Relaxed structures from a DFT study of C on As's site at the Ga core of the Frank partial of vacancy type in GaAs (F-43m)

They can include metastable forms and reference structures, such as a clean host or a free molecule. Learned potentials proposed many of the starting structures, and made any amorphous part.

The defect in the dipole's cell (As307CGa308, charge +1), relaxed in r2SCAN:
616
Lattice="21.3215 -21.2769 -1.8854 20.0624 21.2769 1.9412 0 0 16.0337" pbc="T T T"
As 23.969 -11.873 0.05
Ga 26.288 -11.039 0.028
As 26.29 -8.579 0.033
Ga 28.529 -7.597 0.013
As 33.066 -7.456 0.031
Ga 7.865 -6.638 0.044
As 28.5 -5.183 0.034
Ga 24.011 -4.541 0.038
As 7.916 -4.169 0.032
Ga 30.546 -3.864 0.034
Ga 10.28 -3.614 -0.033
Ga 3.35 -2.957 0.031
As 24.108 -2.108 0.045
Ga 26.359 -1.199 -0.008
As 3.489 -0.472 0.043
As 19.102 -18.344 0.092
Ga 21.492 -17.58 0.094
As 21.582 -15.117 0.072
Ga 23.94 -14.337 0.059
Ga 16.946 -14.099 0.077
As 17 -11.636 0.07
Ga 19.348 -10.948 0.065
Ga 12.432 -10.398 0.077
As 19.38 -8.498 0.062
As 12.449 -7.945 0.089
Ga 21.703 -7.753 0.051
Ga 14.818 -7.387 0.059
Ga 35.27 -6.265 0.052
As 21.712 -5.308 0.052
As 14.853 -4.956 0.061
Ga 17.2 -4.326 0.067
As 35.273 -3.735 0.052
Ga 37.631 -2.854 0.057
As 17.257 -1.908 0.09
Ga 29.506 -1.695 0.104
Ga 19.572 -1.172 0.071
Ga 12.709 -0.592 0.093
As 37.687 -0.356 0.056
Ga 14.975 2.116 0.216
As 12.618 1.739 0.867
Ga 9.472 7.57 1.784
As 7.36 6.184 1.937
As 14.095 7.654 1.921
As 9.531 10.03 1.875
As 16.307 11.025 1.949
Ga 11.685 11.331 1.911
Ga 27.459 -14.29 2.033
As 27.473 -11.787 2.039
Ga 29.684 -10.62 2.014
As 29.755 -8.154 2.031
Ga 25.152 -7.762 2.04
Ga 31.888 -6.789 2.039
As 25.154 -5.308 2.039
Ga 27.396 -4.35 2.039
As 31.881 -4.275 2.037
As 4.503 -3.836 2.032
Ga 6.894 -3.166 2.034
Ga 34.041 -2.944 2.05
As 7.17 -0.652 2.022
Ga 4.808 0.317 2.021
Ga 31.823 0.997 2.036
As 4.968 2.818 2.01
As 32.155 3.47 2.014
Ga 7.377 3.606 2.016
Ga 34.544 4.035 2.024
As 18.544 4.521 2.044
Ga 27.607 4.977 1.989
Ga 20.83 5.299 2.03
As 34.648 6.518 2.011
As 27.721 7.391 1.999
As 20.849 7.738 1.993
Ga 30.103 7.873 1.999
Ga 23.161 8.479 1.992
Ga 16.339 8.582 1.961
As 30.126 10.326 1.999
As 23.189 10.92 1.981
Ga 25.527 11.601 1.992
Ga 18.612 11.865 1.963
As 25.564 14.049 1.98
As 18.634 14.321 1.955
Ga 20.975 15.101 1.966
As 21.04 17.562 1.959
As 22.677 -18.409 2.102
Ga 17.942 -17.488 2.094
As 25.117 -15.148 2.066
As 18.062 -15.009 2.08
Ga 20.426 -14.275 2.077
As 20.481 -11.811 2.067
As 13.539 -11.346 2.07
Ga 22.817 -11.041 2.056
Ga 15.895 -10.72 2.073
As 22.844 -8.582 2.053
As 15.922 -8.27 2.074
As 8.96 -7.566 2.055
Ga 18.27 -7.623 2.067
Ga 11.31 -6.961 2.064
As 18.3 -5.187 2.072
As 11.327 -4.478 2.069
Ga 20.615 -4.454 2.061
Ga 13.737 -4.112 2.066
As 20.699 -2.02 2.062
As 27.696 -1.897 2.052
As 13.713 -1.717 2.074
Ga 23.001 -1.245 2.062
Ga 16.091 -1.075 2.08
As 34.02 -0.305 2.056
Ga 38.931 0.453 2.057
As 23.06 1.176 2.074
As 16.276 1.315 2.093
Ga 18.545 2.091 2.066
As 25.315 4.263 2.056
Ga 13.999 5.26 2.124
Ga 25.423 1.824 2.327
As 11.573 4.746 2.533
As 12.758 1.5 3.385
As 10.85 6.884 3.659
Ga 12.899 8.277 3.904
As 12.891 10.71 3.922
As 15.144 14.25 3.945
Ga 26.276 -11.039 4.044
As 26.282 -8.577 4.045
As 12.447 -7.94 4.044
Ga 28.51 -7.572 4.026
As 33.072 -7.471 4.04
As 28.495 -5.168 4.036
Ga 24.051 -4.5 4.045
Ga 30.558 -3.877 4.042
Ga 3.351 -2.961 4.028
As 24.183 -2.05 4.046
Ga 29.489 -1.721 4.01
Ga 26.351 -0.878 4.018
As 3.495 -0.477 4
Ga 1.154 0.395 3.996
As 30.352 0.543 4.031
Ga 35.319 0.522 4.044
C 26.358 1.115 4.011
Ga 28.198 1.768 3.997
Ga 15.055 2.112 4.027
As 8.558 2.613 4.044
As 35.616 3.05 4.03
Ga 3.749 3.65 3.995
As 28.709 4.098 4.008
As 21.925 4.44 4.034
Ga 31.12 4.46 4.016
Ga 24.224 5.202 4.013
Ga 17.436 5.345 4.044
As 31.189 6.918 4.01
Ga 33.564 7.47 4.015
As 24.273 7.624 3.999
As 17.441 7.778 3.986
Ga 26.61 8.27 3.997
Ga 19.736 8.586 3.996
As 26.646 10.703 3.994
As 19.748 11.033 3.975
Ga 29.016 11.252 4
Ga 15.13 11.77 3.952
Ga 22.074 11.793 3.983
As 22.119 14.25 3.973
Ga 24.472 14.968 3.983
Ga 17.463 15.128 3.957
As 17.495 17.598 3.951
Ga 19.866 18.397 3.959
As 19.953 20.875 3.952
As 19.104 -18.345 4.102
Ga 21.494 -17.583 4.106
As 21.58 -15.119 4.084
Ga 23.938 -14.341 4.074
Ga 16.951 -14.097 4.081
As 23.962 -11.876 4.062
As 17.007 -11.633 4.074
Ga 19.355 -10.939 4.071
Ga 12.434 -10.395 4.059
As 19.393 -8.487 4.068
Ga 21.718 -7.734 4.058
Ga 14.813 -7.371 4.083
Ga 7.858 -6.635 4.059
Ga 35.27 -6.265 4.059
As 21.743 -5.281 4.059
As 14.841 -4.934 4.093
Ga 17.193 -4.325 4.075
As 7.902 -4.163 4.063
As 35.269 -3.732 4.053
Ga 37.628 -2.851 4.065
As 17.253 -1.907 4.065
Ga 19.567 -1.169 4.054
Ga 12.713 -0.785 4.134
As 37.676 -0.352 4.061
Ga 8.247 0.112 4.147
As 19.584 1.261 4.097
Ga 21.888 1.998 4.052
As 15.175 4.505 4.086
Ga 10.27 -3.639 4.176
Ga 11.035 3.091 4.248
As 10.355 -1.221 4.815
Ga 25.411 1.835 5.667
Ga 9.558 7.326 5.784
As 9.596 9.878 5.831
As 7.348 6.146 5.899
As 13.996 7.522 5.938
Ga 11.685 11.306 5.924
Ga 27.494 -14.313 6.046
As 27.487 -11.805 6.035
Ga 29.713 -10.667 5.956
As 29.766 -8.186 6.001
Ga 25.148 -7.758 6.049
Ga 31.887 -6.796 6.037
Ga 27.393 -4.347 6.031
As 31.88 -4.281 6.046
As 4.468 -3.851 6.042
As 27.694 -1.894 6.018
Ga 22.988 -1.259 6.028
As 34.015 -0.308 6.038
Ga 4.662 0.337 6.03
Ga 31.832 0.999 6.013
As 23.08 1.163 6.007
As 4.952 2.819 5.998
As 32.16 3.471 6.029
Ga 7.377 3.598 6.016
Ga 34.555 4.037 6.032
As 25.315 4.264 5.983
Ga 27.595 5 6
Ga 20.814 5.29 6.03
As 34.651 6.521 6.025
As 27.726 7.404 6.011
As 20.859 7.731 5.996
Ga 30.111 7.876 6.014
Ga 16.251 8.514 5.979
Ga 23.168 8.476 6.002
As 30.128 10.328 6.007
As 23.19 10.917 5.99
As 16.282 10.977 5.961
Ga 25.531 11.587 5.997
Ga 18.591 11.841 5.975
As 25.562 14.038 5.99
As 18.625 14.304 5.964
Ga 20.968 15.093 5.972
As 21.039 17.556 5.963
As 22.689 -18.408 6.114
Ga 17.939 -17.486 6.101
As 25.136 -15.149 6.074
As 18.058 -15.007 6.089
Ga 20.421 -14.274 6.085
As 20.478 -11.81 6.076
As 13.541 -11.308 6.078
Ga 22.813 -11.04 6.065
Ga 15.904 -10.723 6.079
As 22.841 -8.58 6.062
As 15.929 -8.28 6.075
As 8.973 -7.576 6.06
Ga 18.274 -7.623 6.073
Ga 11.359 -7.091 6.076
As 25.151 -5.304 6.053
As 18.301 -5.188 6.074
As 11.413 -4.663 6.083
Ga 20.615 -4.456 6.06
Ga 13.749 -4.01 6.099
Ga 6.835 -3.167 6.064
Ga 34.039 -2.953 6.051
As 20.677 -2.022 6.061
As 13.861 -1.566 6.141
Ga 16.212 -1.033 6.085
As 6.922 -0.638 6.083
Ga 38.944 0.451 6.058
As 16.073 1.369 6.133
Ga 18.406 2.106 6.078
As 18.516 4.533 6.067
Ga 13.902 5.073 6.073
As 12.113 3.429 6.385
As 10.386 -1.185 7.342
As 10.705 6.862 7.841
As 26.319 1.139 7.943
Ga 12.832 8.198 7.935
As 12.874 10.661 7.934
Ga 26.287 -11.04 8.043
As 26.288 -8.58 8.046
Ga 28.529 -7.603 8.017
As 33.067 -7.458 8.048
As 28.502 -5.189 8.023
As 7.916 -4.171 8.047
Ga 10.281 -3.615 7.984
Ga 3.35 -2.958 8.047
As 24.092 -2.112 8.049
Ga 29.456 -1.74 7.975
Ga 8.332 0.207 7.963
Ga 1.152 0.396 8.034
Ga 35.317 0.524 8.045
As 19.627 1.257 8.028
Ga 21.94 2.009 8.011
As 8.587 2.821 8.044
As 35.613 3.05 8.04
Ga 3.769 3.651 8.004
As 28.759 4.188 8.033
As 21.926 4.44 8.03
Ga 31.167 4.509 8.042
Ga 24.228 5.15 7.998
As 31.22 6.958 8.026
Ga 33.585 7.507 8.029
As 24.28 7.586 7.995
As 17.45 7.778 7.98
Ga 26.609 8.258 8.021
Ga 19.743 8.581 7.99
As 26.641 10.692 8.004
As 19.75 11.028 7.98
Ga 29.01 11.246 8.01
Ga 15.11 11.753 7.957
Ga 22.073 11.788 7.99
As 15.139 14.241 7.951
As 22.111 14.242 7.98
Ga 24.459 14.957 7.987
Ga 17.46 15.125 7.964
As 17.498 17.598 7.956
Ga 19.873 18.398 7.965
As 19.98 20.877 7.956
As 19.101 -18.343 8.107
Ga 21.491 -17.58 8.109
As 21.581 -15.117 8.088
Ga 23.94 -14.338 8.075
Ga 16.951 -14.097 8.095
As 23.968 -11.874 8.065
As 17.003 -11.633 8.087
Ga 19.35 -10.947 8.081
Ga 12.436 -10.394 8.096
As 19.381 -8.497 8.078
As 12.451 -7.941 8.106
Ga 21.703 -7.754 8.068
Ga 14.82 -7.384 8.075
Ga 7.865 -6.64 8.059
Ga 35.268 -6.263 8.064
As 21.71 -5.309 8.068
As 14.855 -4.953 8.076
Ga 24.009 -4.547 8.059
Ga 17.202 -4.324 8.08
Ga 30.555 -3.879 8.05
As 35.268 -3.729 8.059
Ga 37.629 -2.851 8.069
As 17.259 -1.905 8.101
Ga 26.358 -1.255 8.071
Ga 19.575 -1.172 8.077
Ga 12.71 -0.593 8.111
As 3.489 -0.473 8.058
As 37.675 -0.353 8.054
As 30.525 0.452 8.065
Ga 28.573 1.841 8.085
As 15.12 4.52 8.116
Ga 17.395 5.348 8.076
Ga 14.973 2.116 8.232
Ga 10.733 4.355 8.158
As 12.619 1.738 8.889
Ga 9.472 7.568 9.801
As 14.096 7.654 9.94
As 9.531 10.029 9.89
Ga 11.685 11.329 9.928
Ga 27.458 -14.29 10.049
Ga 29.683 -10.619 10.027
As 29.752 -8.152 10.041
Ga 27.406 -4.394 10.04
As 4.503 -3.838 10.048
Ga 6.893 -3.167 10.05
As 7.169 -0.653 10.039
Ga 4.807 0.316 10.037
Ga 25.274 1.955 10.048
As 4.968 2.817 10.027
Ga 7.378 3.605 10.034
Ga 34.551 4.039 10.045
As 25.306 4.357 10.036
Ga 20.833 5.296 10.04
As 7.359 6.183 9.954
As 34.654 6.523 10.034
As 27.729 7.392 10.028
As 20.852 7.734 10.004
Ga 30.111 7.88 10.036
Ga 23.168 8.461 10.003
Ga 16.341 8.581 9.979
As 30.129 10.332 10.018
As 23.193 10.907 9.992
As 16.308 11.023 9.966
Ga 25.528 11.597 10
Ga 18.613 11.862 9.981
As 25.564 14.046 9.991
As 18.635 14.319 9.972
Ga 20.976 15.098 9.984
As 21.041 17.559 9.976
As 22.675 -18.409 10.119
Ga 17.939 -17.488 10.112
As 25.116 -15.148 10.082
As 18.063 -15.011 10.099
Ga 20.426 -14.277 10.094
As 20.48 -11.814 10.084
As 27.472 -11.787 10.055
As 13.55 -11.33 10.089
Ga 22.816 -11.046 10.072
Ga 15.903 -10.712 10.091
As 22.841 -8.588 10.07
As 15.925 -8.263 10.091
Ga 25.149 -7.771 10.056
As 8.962 -7.561 10.072
Ga 18.272 -7.621 10.083
Ga 11.312 -6.956 10.081
Ga 31.887 -6.789 10.054
As 25.15 -5.319 10.058
As 18.297 -5.185 10.087
As 11.33 -4.474 10.086
Ga 20.611 -4.457 10.075
As 31.882 -4.274 10.054
Ga 13.74 -4.11 10.082
Ga 34.049 -2.952 10.065
As 20.69 -2.021 10.076
As 27.73 -1.96 10.054
As 13.718 -1.715 10.091
Ga 22.994 -1.261 10.065
Ga 16.096 -1.074 10.094
As 34.066 -0.313 10.06
Ga 38.93 0.455 10.061
Ga 31.9 0.987 10.086
As 22.986 1.168 10.057
As 16.291 1.317 10.099
Ga 18.566 2.088 10.061
As 32.163 3.474 10.051
As 18.548 4.518 10.055
Ga 27.631 4.976 10.081
Ga 14.001 5.26 10.143
As 11.576 4.745 10.551
As 12.771 1.501 11.405
As 10.85 6.884 11.677
Ga 12.899 8.277 11.922
As 12.89 10.711 11.941
Ga 28.511 -7.582 12.044
Ga 3.35 -2.963 12.044
As 3.492 -0.478 12.016
Ga 1.15 0.395 12.011
Ga 15.074 2.11 12.04
Ga 3.747 3.65 12.011
As 31.215 6.943 12.039
Ga 33.58 7.489 12.04
As 24.277 7.617 12.018
As 17.446 7.774 12.002
Ga 26.607 8.29 12.015
Ga 19.742 8.58 12.013
As 26.644 10.719 12.005
As 19.751 11.028 11.991
Ga 29.018 11.259 12.019
Ga 15.129 11.77 11.967
Ga 22.08 11.781 11.999
As 22.121 14.241 11.988
As 15.143 14.25 11.958
Ga 24.472 14.965 11.997
Ga 17.462 15.128 11.972
As 17.494 17.598 11.962
Ga 19.865 18.397 11.973
As 19.952 20.875 11.961
As 19.103 -18.345 12.121
Ga 21.493 -17.584 12.124
As 21.579 -15.121 12.102
Ga 23.937 -14.343 12.091
Ga 16.947 -14.103 12.1
As 23.961 -11.878 12.079
As 17.002 -11.639 12.092
Ga 26.275 -11.042 12.061
Ga 19.349 -10.95 12.089
Ga 12.44 -10.384 12.077
As 26.281 -8.581 12.063
As 19.381 -8.501 12.086
As 12.451 -7.931 12.062
Ga 21.703 -7.758 12.076
As 33.068 -7.466 12.059
Ga 14.817 -7.366 12.101
Ga 7.859 -6.632 12.076
Ga 35.27 -6.269 12.074
As 21.711 -5.313 12.077
As 28.496 -5.182 12.054
As 14.843 -4.93 12.11
Ga 24.011 -4.552 12.065
Ga 17.194 -4.323 12.093
As 7.903 -4.161 12.08
Ga 30.552 -3.883 12.057
As 35.275 -3.74 12.069
Ga 37.633 -2.854 12.08
As 24.1 -2.118 12.071
As 17.254 -1.905 12.082
Ga 29.545 -1.7 12.061
Ga 19.567 -1.169 12.074
Ga 26.358 -1.238 12.068
As 37.699 -0.356 12.071
As 30.527 0.503 12.071
Ga 35.357 0.52 12.062
As 26.39 1.145 12.068
As 19.58 1.261 12.107
Ga 21.876 2.017 12.076
As 8.561 2.613 12.061
As 35.616 3.05 12.054
As 28.739 4.121 12.07
As 21.922 4.449 12.054
As 15.181 4.504 12.103
Ga 31.125 4.489 12.066
Ga 24.223 5.19 12.068
Ga 17.443 5.341 12.061
Ga 10.272 -3.637 12.193
Ga 12.717 -0.784 12.151
Ga 8.246 0.112 12.164
Ga 11.04 3.09 12.266
As 10.358 -1.218 12.831
Ga 28.599 1.828 12.827
Ga 9.556 7.331 13.801
As 9.592 9.884 13.848
As 7.347 6.147 13.916
Ga 11.682 11.311 13.942
Ga 29.712 -10.661 13.977
As 29.765 -8.179 14.026
Ga 4.66 0.337 14.046
As 4.951 2.819 14.015
Ga 7.378 3.598 14.032
Ga 27.671 5.071 14.049
As 34.651 6.514 14.044
As 13.998 7.521 13.954
As 27.713 7.465 14.031
As 20.862 7.729 14.017
Ga 30.107 7.895 14.034
Ga 16.253 8.512 13.995
Ga 23.175 8.462 14.032
As 30.135 10.344 14.025
As 23.193 10.907 14.011
As 16.283 10.977 13.977
Ga 25.529 11.593 14.014
Ga 18.592 11.84 13.99
As 25.562 14.042 14.007
As 18.625 14.304 13.979
Ga 20.968 15.091 13.986
As 21.038 17.555 13.977
As 22.689 -18.408 14.132
Ga 17.934 -17.489 14.121
As 25.135 -15.149 14.092
As 18.057 -15.01 14.108
Ga 20.42 -14.277 14.103
Ga 27.493 -14.311 14.064
As 20.476 -11.814 14.094
As 27.487 -11.803 14.053
As 13.539 -11.31 14.094
Ga 22.812 -11.044 14.084
Ga 15.901 -10.726 14.095
As 22.839 -8.586 14.08
As 15.926 -8.282 14.093
Ga 25.147 -7.764 14.068
As 8.975 -7.57 14.078
Ga 18.271 -7.626 14.091
Ga 11.36 -7.087 14.094
Ga 31.885 -6.782 14.057
As 25.15 -5.314 14.069
As 18.294 -5.192 14.093
As 11.414 -4.66 14.1
Ga 20.607 -4.461 14.082
Ga 27.404 -4.377 14.063
As 31.88 -4.265 14.067
Ga 13.751 -4.008 14.118
As 4.467 -3.851 14.059
Ga 6.835 -3.167 14.081
Ga 34.062 -2.958 14.073
As 20.667 -2.027 14.085
As 27.748 -1.948 14.053
Ga 22.977 -1.265 14.077
Ga 16.215 -1.033 14.105
As 6.921 -0.637 14.099
As 34.117 -0.338 14.069
Ga 38.946 0.452 14.081
Ga 31.934 0.876 14.067
As 22.964 1.163 14.076
Ga 25.239 1.916 14.105
Ga 18.42 2.105 14.107
As 32.153 3.415 14.053
Ga 34.526 4.029 14.055
As 25.35 4.34 14.052
As 18.52 4.532 14.088
Ga 13.905 5.071 14.089
Ga 20.818 5.288 14.063
As 13.864 -1.564 14.159
As 16.084 1.369 14.153
As 12.115 3.428 14.403
Ga 28.587 1.826 15.316
As 10.386 -1.184 15.358
As 10.704 6.865 15.857
Ga 12.832 8.199 15.95
As 12.874 10.662 15.95
Ga 8.332 0.208 15.979
Ga 3.769 3.651 16.021
As 28.733 4.131 16.034
Ga 31.119 4.491 16.033
As 31.213 6.945 16.034
Ga 33.574 7.503 16.04
As 24.278 7.586 16.044
As 17.451 7.778 15.998
Ga 26.599 8.286 16.042
Ga 19.744 8.581 16.01
As 26.637 10.713 16.027
As 19.75 11.029 15.997
Ga 29.01 11.253 16.026
Ga 15.11 11.754 15.972
Ga 22.074 11.79 16.005
As 15.139 14.241 15.968
As 22.11 14.244 15.996
Ga 24.459 14.957 16.006
Ga 17.46 15.125 15.98
As 17.498 17.598 15.974
Ga 19.873 18.398 15.982
As 19.981 20.877 15.975
Ga 1.15 0.396 16.054
As 30.516 0.498 16.052
Ga 35.334 0.516 16.087
As 26.394 1.175 16.148
As 19.61 1.257 16.084
Ga 21.917 2.012 16.099
As 8.587 2.822 16.06
As 35.611 3.045 16.058
As 21.931 4.443 16.064
As 15.12 4.52 16.133
Ga 24.242 5.143 16.064
Ga 17.395 5.348 16.096
Ga 10.732 4.358 16.172
